First-principles data

Formula  Space group  System  Functional  Remark  Result
Zn/Si co-substituted wurtzite AlN with cation-site fractions of 8.33% Zn and 8.33% Si  -  (0001) film, +3% epitaxial strain, one Al40Zn4Si4N48 SQS supercell  r2SCAN+rVV10  -  mean Bader charge on Al atoms 2.50 e; mean Bader charge on Zn atoms 1.10 e; mean Bader charge on Si atoms 3.12 e; mean Bader charge on N atoms -2.43 e
wurtzite AlN with Sr on 8.33% of the cation sites and Si on 8.33% of the cation sites  -  stress-free, one quasi-random Al40Sr4Si4N48 cell  r2SCAN+rVV10  -  average Born effective charge of N perpendicular to the c axis -2.59 e; mean Z*zz of N (z ∥ c) -2.73 e
gaseous MnS2  -  name: manganese disulfide  ωB97X-D3(BJ)  -  net Hirshfeld charge on the Mn atom 0.43 e; Hirshfeld (stockholder) charge of each S atom -0.22 e; Hirshfeld spin on Mn 4.50; Hirshfeld spin density on each sulfur atom -0.75
imidazole adsorbed on amorphous Si3N4 with 4.3 NH2 and 4.3 NH per nm²  -  coverage 0.86 per nm², intact  ωB97M-V//r2SCAN+rVV10  not checked against measurements; one small patch, and a learned potential made the glass; the surface is metastable, as it has a lower form  adsorption energy (negative if bound) -0.95 eV
wurtzite Al0.67Sc0.33N containing 16.7 at.% lanthanum relative to total cations  -  Al24Sc16La8N48 SQS (one configuration), (0001) film strained biaxially by -3%, homogeneous +P to -P or reverse switching through the layered hexagonal structure  r2SCAN+rVV10  -  mean anion shift relative to the cation sublattice 1.231 Å; effective charge of an anion over its travel -2.91 e
hydroxylated m-HfO2(001) with 7.6 bridging OH/nm²  -  band of the bend of OH bonded to two Hf (the highest in wavenumber of 3 such; one mode per cell) at the reacting site after the step O-H* + SiMe3(NMe2) → O-SiMe3* + HNMe2, A_cell = 1.1 nm²  PBEsol  such values missed their lab check in r2SCAN+rVV10; the product may have lower forms  band position (harmonic approximation) 1194 cm-1
the reaction CH3CH(CH3)O* → CH3C(CH3)O* + H* on Mo(110)  -  -  optB88-vdW//rev-vdW-DF2  not checked against measurements  reaction energy for separately adsorbed reactants and products 0.09 eV
Cl on O's site in amorphous In-Ga-Zn oxide (In:Ga:Zn = 2:1:1)  -  at an O site originally bonded to Zn at 1.99 Å, Zn at 2.02 Å, In at 2.15 Å, In at 2.17 Å, Fermi level at the conduction band minimum, against ½Cl2 and ½O2  HSE06  a learned potential made the glass; not checked against measurements; one site in one model  E_f (q = +1) 1.88 eV
thermal atomic layer deposition of RhAl from Rh(CH2CHCH2)3 followed by AlH(CH3)2 on the mixed Al/Rh-terminated RhAl(110) surface  -  doses: 10 Pa for 2 s then 100 Pa for 10 s, with 5 s purges  a mean-field microkinetic model on rev-vdW-DF2 (worse than guessing on published processes)  this model missed its lab check; the model has no sink for the precursor's carbon, so any that stays limits growth; the cycles deposit an excess of the co-reactant's metal, with solid C favoured; the co-reactant alone keeps depositing its own metal  net number of Al atoms deposited per unit area per cycle at 300 °C 34 atoms/nm²; net number of Rh atoms deposited per unit area per cycle at 300 °C 0.00 atoms/nm²; net number of Al atoms deposited per unit area per cycle at 400 °C 2400 atoms/nm²; net number of Rh atoms deposited per unit area per cycle at 400 °C 0.00 atoms/nm²
gas-phase reaction Mo(MeCp)(CO)2(NO) + SiH(NH2)3 → MoH(CO)2(NO) + Si(NH2)3(cyclo[C(CH3)CHCHCHCH])  -  second reactant: a molecular model of a hydride on nitride; surface modeled: silicon nitride  transition-state theory with Eckart tunneling on r2SCAN-D4//ωB97X-D3(BJ)  not checked against measurements; in ωB97M-V at 300 °C it's limited by the products' separation, so only an upper bound; another of the model's groups binds in the highest saddle, which may lie too low  log10 of the high-pressure-limit rate constant (cm³ molecule⁻¹ s⁻¹) at 100 °C -50.8; log10 of the high-pressure-limit rate constant (cm³ molecule⁻¹ s⁻¹) at 200 °C -41.7; log10 of the high-pressure-limit rate constant (cm³ molecule⁻¹ s⁻¹) at 300 °C -35.7; log10 of the high-pressure-limit rate constant (cm³ molecule⁻¹ s⁻¹) at 400 °C -31.5
Ir  Fm-3m  Ge on Ir's site at the top of the slip by 1/6[11-2] on (111)  r2SCAN  not checked against measurements  ΔE_seg (site adjacent to the fault plane, nearest position, negative = segregation favored) -0.254 eV; change in fault energy per 1% of sites, estimated for a dilute random solid solution -15.4 mJ/m²
amorphous In-Zn-O with In:Zn = 1:1  -  O atom (neighbours Zn at 1.98 Å (which has 4 O), Zn at 2.00 Å (4 O), Zn at 2.06 Å (4 O), In at 2.17 Å (5 O); 2.73 Å from the defect) at an O vacancy (charge 0; the missing O was bonded to 3 In; nearest metals In at 1.8 Å, In at 1.9 Å, In at 2.7 Å, Zn at 3.0 Å and Zn at 3.3 Å)  r2SCAN ΔSCF  not checked against measurements; a learned potential made the glass  O 1s XPS binding energy shift vs. the mean over O atoms in the defect-free film 0.26 eV